DFT results

| Compound | Case | Functional | Remark | ¹⁷O NMR quadrupolar coupling parameter C_Q [MHz] | Quadrupole asymmetry parameter η |
|---|---|---|---|---|---|
| a-InGaZnO4 at a low density of 5.53 g/cm³ | O atom (bonded to 3 In; 2.90 Å from the defect) at interstitial H (charge -1; as H on metal; nearest metals In at 1.9 Å, In at 2.3 Å, Ga at 3.2 Å, In at 3.2 Å and In at 3.3 Å) | DFT-r2SCAN | such values missed their lab check; a learned potential made the glass; usually not the lowest form at this charge | 5.33 | 0.51 |